Within PBEsol, with HSE06's band energies, MgAl2GeN4 (Pmn21) (carriers: electrons) is found to have an electron mobility from full matrix elements, along the best axis of 740 cm²/(V s), a weighted electron mobility, the mobility times the density-of-states mass to the power 3/2 of 100 cm²/(V s), a momentum relaxation time of electrons of 110 fs, a size of the Seebeck coefficient with 10¹⁸ electrons per cm³, by that model of 300 μV/K, an acoustic phonons' share of the electrons' resistance, to the nearest 5% of 40 % and an electrons' density-of-states mass on HSE06's bands of 0.29 mₑ. Within PBEsol, with HSE06's band energies, MgCdSe2 (Pna21) (carriers: electrons) is found to have an electron mobility from full matrix elements, along the best axis of 350 cm²/(V s), a weighted electron mobility, the mobility times the density-of-states mass to the power 3/2 of 26 cm²/(V s), a momentum relaxation time of electrons of 37 fs, a size of the Seebeck coefficient with 10¹⁸ electrons per cm³, by that model of 250 μV/K, an acoustic phonons' share of the electrons' resistance, to the nearest 5% of 5 % and an electrons' density-of-states mass on HSE06's bands of 0.18 mₑ. chalcopyrite lithium indium telluride (I-42d) (carriers: electrons) was studied in PBEsol, with HSE06's band energies, where its electron mobility from full matrix elements, along the best axis equals 320 cm²/(V s), its electron mobility in the basal plane, where the crystal is tetragonal, trigonal or hexagonal equals 320 cm²/(V s), its electron mobility along c, where the crystal is tetragonal, trigonal or hexagonal equals 250 cm²/(V s), its weighted electron mobility, the mobility times the density-of-states mass to the power 3/2 equals 35 cm²/(V s), its momentum relaxation time of electrons equals 44 fs and its size of the Seebeck coefficient with 10¹⁸ electrons per cm³, by that model equals 290 μV/K. 2H-tungsten disulfide (P63/mmc) (carriers: both) was studied in PBEsol, with HSE06's band energies, where its electron mobility from full matrix elements, along the best axis equals 200 cm²/(V s), its electron mobility in the basal plane, where the crystal is tetragonal, trigonal or hexagonal equals 200 cm²/(V s), its electron mobility along c, where the crystal is tetragonal, trigonal or hexagonal equals 200 cm²/(V s), its weighted electron mobility, the mobility times the density-of-states mass to the power 3/2 equals 470 cm²/(V s), its momentum relaxation time of electrons equals 63 fs and its size of the Seebeck coefficient with 10¹⁸ electrons per cm³, by that model equals 500 μV/K. Within PBEsol, with HSE06's band energies, LiScO2 (R-3m) (carriers: electrons) is found to have an electron mobility from full matrix elements, along the best axis of 51 cm²/(V s), an electron mobility in the basal plane, where the crystal is tetragonal, trigonal or hexagonal of 51 cm²/(V s), an electron mobility along c, where the crystal is tetragonal, trigonal or hexagonal of 36 cm²/(V s), a weighted electron mobility, the mobility times the density-of-states mass to the power 3/2 of 150 cm²/(V s), a momentum relaxation time of electrons of 26 fs and a size of the Seebeck coefficient with 10¹⁸ electrons per cm³, by that model of 550 μV/K.